{"formula": "zinc-blende gallium antimonide", "case": "H–H defect pair (H_i–H_i), q = 0, point group C1, approximately Cs", "xc": "PBEsol at r2SCAN's lattice", "H–H bond length at the defect (64-site supercell, single k-point) [Å]": 0.784}
{"formula": "zinc-blende indium phosphide", "case": "H–H defect pair (H_i–H_i), D_2d configuration, defect charge 0", "xc": "HSE06 at r2SCAN's lattice", "H–H bond length at the defect (64-site supercell, single k-point) [Å]": 0.752}